{"compound": "YPd2Si", "space_group": "Pnma", "system": "(100) surface, 7.3 Å film", "method": "hybrid DFT (HSE06)", "calculated E_gap [eV]": 0.00}
{"compound": "MgPd4Zn2Ga", "space_group": "No. 123", "system": "neutral Pd vacancy (VPd), supercell size: 32 atoms", "method": "r2SCAN+rVV10", "density of states within about 0.4 eV of the Fermi energy [states/eV per atom]": 0.310}
{"compound": "Rh6SnSb", "space_group": "No. 225", "system": "neutral Sn vacancy (VSn), vs. pure elements, 32 atoms/cell", "method": "optB88-vdW", "remark": "doubtful: it includes the strain energy of another functional's geometry", "ΔEf [eV]": 2.51}
{"compound": "ZnAt2", "space_group": "No. 122", "system": "neutral O at an interstitial site (O_i), zinc-rich, 30 atoms/cell", "method": "TM", "remark": "doubtful: it includes the strain energy of another functional's geometry", "ΔEf [eV]": -0.24}
{"compound": "Pd2CoNi3Sn8", "space_group": "No. 1", "method": "DFT (PBEsol)", "K0 [GPa]": 115}
{"compound": "Ag2In2GaSn3", "space_group": "C222", "method": "HSEsol", "remark": "doubtful: it relaxed to a cell whose proportions differ from the given one's by over 8%", "density of states within about 0.4 eV of the Fermi energy [states/eV per atom]": 0.333, "mixing energy relative to Ag2In3Sn3 and Ag2Ga3Sn3 in the C222 structure [meV atom⁻¹]": 5.086}
{"compound": "Pb8S5Se3", "space_group": "No. 10", "system": "P on the Se site (PSe) (site 1 of 2), 1 out of 6", "method": "r2SCAN+rVV10", "remark": "doubtful", "net μ_spin per cell [Bohr magnetons]": 0.333, "highest spin magnetic moment among all atomic sites [Bohr magnetons]": 0.101}
{"compound": "SrCa2ZnN", "space_group": "No. 47", "system": "Na on the Sr site (NaSr), 1 out of 6", "method": "MACE-MPA-0 (machine-learned potential)", "substitution energy [eV]": 0.79}